- gas-phase reaction CF2CCHC(CF2)OH → CF2CCC(CF2)OH + H: ωB97M-V//PBE0-D3(BJ) (remark: not checked against measurements) molar reaction enthalpy at 298 K 380.2 kJ/mol
- gas-phase reaction BiH2(OiPr) → BiH2(OH) + propene: CCSD(T)//PBE0-D3(BJ) (remark: not checked against measurements) enthalpy change of the reaction at 298 K 63.8 kJ/mol
- gas-phase insertion reaction of SiCl₂ with SiH₃N(CH₃)₂ giving CH₃N(CH₃)SiH₂SiHCl₂: CCSD(T)//ωB97X-D3(BJ) ΔH of reaction at 298 K -140.0 kJ/mol
- gas-phase reaction Cu(dmap) + H2O → Cu(OH) + Hdmap, dmap: 1-dimethylamino-2-propoxo: ωB97M-V//PBE0-D3(BJ) (remark: not checked against measurements; unsure, as CCSD(T) disagrees) enthalpy change of the reaction at 298 K 46.2 kJ/mol, ΔG (298 K, 1 bar) 38 kJ/mol, ΔG (500 K, 1 bar) 33 kJ/mol, ΔG (700 K, 1 bar) 29 kJ/mol
- gas-phase reaction Zr(OMe)3(OiPr) → Zr(OH)(OMe)3 + propene: ωB97M(2)//PBE0-D3(BJ) (remark: not checked against measurements) enthalpy change of the reaction at 298 K 71.2 kJ/mol
- the gas-phase reaction Si(CH3)2(N(CH3)2)2 + Si(OH)(NH2)3 → Si(CH3)2(N(CH3)2)(OSi(NH2)3) + HN(CH3)2, second reactant: a molecular model of a silanol on nitride; surface modeled: silicon nitride: ωB97M-V//ωB97X-D3(BJ) (remark: not checked against measurements) ΔH of reaction at 298 K -68.1 kJ/mol, reaction Gibbs free energy (T = 100 °C, p = 1 bar) -63.3 kJ/mol, reaction Gibbs free energy (T = 200 °C, p = 1 bar) -61.5 kJ/mol, reaction Gibbs free energy (T = 300 °C, p = 1 bar) -59.5 kJ/mol, reaction Gibbs free energy (T = 400 °C, p = 1 bar) -57.4 kJ/mol
- gas-phase reaction Al(C2H5)2(MeCp) → AlH(C2H5)(MeCp) + C2H4: optB88-vdW//PBE0-D3(BJ) (remark: the same calculation in ωB97M-V missed its lab check) molar reaction enthalpy at 298 K 104.3 kJ/mol
- gas-phase reaction Ge(hmds)2 + HF → GeF(hmds) + SiMe3(NHSiMe3), hmds: bis(trimethylsilyl)amido: ωB97M-V//PBE0-D3(BJ) (remark: not checked against measurements) enthalpy change of the reaction at 298 K -86.9 kJ/mol, ΔG (298 K, 1 bar) -113 kJ/mol, ΔG (500 K, 1 bar) -132 kJ/mol, ΔG (700 K, 1 bar) -149 kJ/mol
- the gas-phase reaction ZnH2 + HF → ZnHF + H2: ωB97M(2)//PBE0-D3(BJ) (remark: not checked against measurements) enthalpy change of the reaction at 298 K -74.1 kJ/mol
- gas-phase reaction Ir(Me-amd)(CO)2 → Ir(CO)2 + Me-amd, Me-amd: N,N'-dimethylacetamidinate: r2SCAN-D4//PBE0-D3(BJ) (remark: not checked against measurements; spin-orbit coupling is treated only roughly) molar reaction enthalpy at 298 K 410.6 kJ/mol
- gas-phase reaction PtO2 → PtO + O: RPBE//PBE0-D3(BJ) (remark: not checked against measurements) molar reaction enthalpy at 298 K 488.0 kJ/mol
- gas-phase reaction HfCl4 + Si(NH2)3 → HfCl3 + SiCl(NH2)3, second reactant: a molecular model of a K centre, which is a threefold Si with an unpaired electron; surface modeled: silicon nitride: CCSD(T)//ωB97X-D3(BJ) (remark: not checked against measurements; the pair has a much lower bound form, so the molecule may stay on the site instead; strong spin-orbit coupling is left out) ΔH of reaction at 298 K -0.6 kJ/mol
- gas-phase reaction Ti(OEt)4 → Ti(OH)(OEt)3 + C2H4: ωB97M-V//PBE0-D3(BJ) (remark: not checked against measurements) enthalpy change of the reaction at 298 K 60.1 kJ/mol, ΔG (298 K, 1 bar) 14 kJ/mol, ΔG (500 K, 1 bar) -21 kJ/mol, ΔG (700 K, 1 bar) -57 kJ/mol
- gas-phase reaction GaMe2(NiPr2) → GaHMe2 + iPrN=CMe2: ωB97M(2)//PBE0-D3(BJ) (remark: not checked against measurements) enthalpy change of the reaction at 298 K 117.1 kJ/mol
- gas-phase reaction SiF(CH3)3 → SiF(CH2)(CH3)2 + H: optB88-vdW//PBE0-D3(BJ) (remark: not checked against measurements) molar reaction enthalpy at 298 K 419.3 kJ/mol
- gas-phase formation of Al(HCOO)(CH₃)₂ and HCl from Al(CH₃)₂Cl and HCOOH by protonolysis: ωB97M-V//ωB97X-D3(BJ) ΔH of reaction at 298 K -39.9 kJ/mol, reaction Gibbs free energy (T = 100 °C, p = 1 bar) -24.7 kJ/mol, reaction Gibbs free energy (T = 200 °C, p = 1 bar) -21.1 kJ/mol, reaction Gibbs free energy (T = 300 °C, p = 1 bar) -17.7 kJ/mol, reaction Gibbs free energy (T = 400 °C, p = 1 bar) -14.5 kJ/mol
- oxygen-transfer redox reaction MoOCl₄(g) + CO(g) → MoCl₄(g) + CO₂(g): CCSD(T)//ωB97X-D3(BJ) (remark: the same calculation in ωB97M-V missed its lab check on transition metals' reaction enthalpies) ΔH of reaction at 298 K -59.6 kJ/mol
- Ir(acac)(CO) + CH₃CH₂I → Ir(C₂H₅)(acac)I(CO) (gas-phase oxidative addition), acac: acetylacetonate: ωB97M-V//ωB97X-D3(BJ) (remark: this method missed its lab check on transition metals' reaction enthalpies) ΔH of reaction at 298 K -236.3 kJ/mol, reaction Gibbs free energy (T = 100 °C, p = 1 bar) -167.2 kJ/mol, reaction Gibbs free energy (T = 200 °C, p = 1 bar) -147.9 kJ/mol, reaction Gibbs free energy (T = 300 °C, p = 1 bar) -128.6 kJ/mol, reaction Gibbs free energy (T = 400 °C, p = 1 bar) -109.4 kJ/mol
- gas-phase reaction cyclo[CH2CHCHCH2CHCHCHCH] → cyclo[CH2CHCHCHCHCHCHCH] + H: r2SCAN-D4//PBE0-D3(BJ) molar reaction enthalpy at 298 K 273.6 kJ/mol
- the gas-phase addition WO2Cl2 + H2O → WO(OH)2Cl2: PW6B95-D3(BJ)//ωB97X-D3(BJ) (remark: not checked against measurements) ΔH of reaction at 298 K -40.4 kJ/mol
- gas-phase reaction MoOF4 + SiH3NHSiH3 → MoO(N(SiH3)2)F3 + HF, second reactant: a molecular model of an imide bridge; surface modeled: silicon nitride: r2SCAN-D4//ωB97X-D3(BJ) (remark: not checked against measurements) ΔH of reaction at 298 K 37.2 kJ/mol
- the gas-phase reaction Hf(vinyl)(NMe2)3 → HfH(NMe2)3 + C2H2: ωB97M(2)//PBE0-D3(BJ) (remark: not checked against measurements) enthalpy change of the reaction at 298 K 177.6 kJ/mol
- gas-phase reaction Al(EtCp)(CH3)2 → AlH(CH3)2 + cyclo[C(CHCH3)CHCHCHCH]: PBE0-D3(BJ) (remark: the same calculation in ωB97M-V missed its lab check) molar reaction enthalpy at 298 K 189.1 kJ/mol, entropy change on reaction at a temperature of 298 K and a pressure of 1 bar 179 J/(mol K)
- gas-phase reaction TaBr5 + H2O → TaBr4(OH) + HBr: PBE0-D3(BJ) (remark: not checked against measurements) enthalpy change of the reaction at 298 K 0.6 kJ/mol, reaction entropy at a temperature of 298 K and a pressure of 1 bar 13 J/(mol K)